DFT results

## low-density a-InGaZnO4 (ρ = 5.53 g/cm³), In atom (bonded to 6 O; to 5 O without the defect; 3.78 Å from the defect) at interstitial H (charge -1; as H on metal; nearest metals Ga at 1.7 Å, Zn at 1.8 Å, Zn at 2.1 Å, Zn at 3.3 Å and Ga at 3.7 Å)
r2SCAN results
remark: not checked against measurements; a learned potential made the glass; usually not the lowest form at this charge; includes a lasting rearrangement of the glass; without the cell's charged background, about 0.2 eV higher per unit of positive charge; with the core hole its sign may differ
ΔE_B(In 1s, initial state) with respect to the pristine-film In average: 0.30 eV
initial-state chemical shift of the In 1s XPS binding energy from the same atom's defect-free value: -0.10 eV